Calculated properties

Crystal & System & Functional & Nearest-neighbour Ni–Se distance, charge state +1 [angstrom] & Magnitude of the Ni displacement from its lattice site for defect charge +1 [angstrom] & Nearest-neighbour Ni–Se distance, charge state 0 [angstrom] & Magnitude of the Ni displacement from its lattice site for defect charge 0 [angstrom] & Nearest-neighbour Ni–Se distance, charge state -1 [angstrom] & Magnitude of the Ni displacement from its lattice site for defect charge -1 [angstrom] \\
\hline
2H-tungsten diselenide & substitutional Ni on the W site & DD-RSH-CAM & 2.45 & 0.24 & 2.43 & 0.32 & 2.46 & 0.20 \\